[HISS] N_O in a-InGaZnO4, original local environment of the O site: 1 Ga at 1.85 Å, 1 Zn at 2.05 Å, 2 In at 2.16 and 2.55 Å (remark: a learned potential made the glass; not checked against measurements, and a related check on crystals missed; a single hole may be bound too weakly; one site in one model): transition level below conduction band (+1/0) = 1.47 eV, transition level below conduction band (0/-1) = 1.04 eV, transition level above valence band (+1/0) = 1.80 eV, transition level above valence band (0/-1) = 2.23 eV